DFT results

Compound; Case; Theory; Remark; E_seg vs. substitutional solute in bulk IrAl (E_seg < 0: segregation favored) [eV]
Cl→Ir substitution (Cl in place of Ir) at the Σ3 (112)[1-10] symmetric tilt GB in CsCl-structure IrAl; solute replacing Ir at 0.7 Å from the GB plane, coverage of 1 atom per 0.88 nm²; r²SCAN; not checked against measurements; -1.52